First-principles data

CaHfN2 (I41/amd); r2SCAN (remark: doubtful: the gap is so narrow that the bands may be inverted); m_h* (harmonic average over directions): 0.570 m_0
CsKLi2Te2 (P4mm); r2SCAN; m_h* (harmonic average over directions): 0.812 m_0